| crystal | space group | case | theory | lowest optical phonon at the zone centre (negative if imaginary) [cm⁻¹] |
|---|---|---|---|---|
| Ni3Ru7 | Amm2 | - | PET-OMat-S (machine-learned potential) | 81.72 |
| Cr2MgS4 | Fd-3m | - | DFT-r2SCAN | 130.2 |
| CuPt-ordered Ga2PAs | R3m | - | DFT-PBE | 69.15 |
| AlScYN3 | P3m1 | +2.4% [1-100] uniaxial strain | PET-OMAD-S (machine-learned potential) | 132.1 |